First-principles data

At the DFT (LDA) level, Sn<sub>3</sub>Si<sub>5</sub>C<sub>8</sub> in P3m1, no. 156 shows a DOS within ~0.4 eV of E<sub>F</sub> of 0.198 states/eV per atom. According to DFT (r2SCAN), CaCrRh<sub>2</sub> intermetallic in P4/mmm, no. 123 has a magnetization M of 0.68 μB/atom. According to PET-MAD-S 1.6 (machine-learned potential), the iridium zinc silicide Ir<sub>4</sub>Zn<sub>3</sub>Si in I4/mmm, no. 139 has a K<sub>0</sub> of 225 GPa. According to DFT (LDA), the zinc tin sulfide ZnSnS in P3m1, no. 156 has a heat of formation of -0.30 eV per atom.